Computed values

When I41/amd TiO₂ (anatase) as a freestanding (001) slab 6 cation layers thick (εxx = εyy = -2%, clean slab) is calculated with r2SCAN on r2SCAN+rVV10 geometries (remark: not checked against measurements; these methods wrongly put other TiO2 phases below rutile), the energy relative to the bulk rutile (P42/mnm) phase without strain is 295.0 meV per cation and the energy of the equally strained crystal that it was cut from relative to the bulk rutile (P42/mnm) phase without strain is -16.3 meV per cation.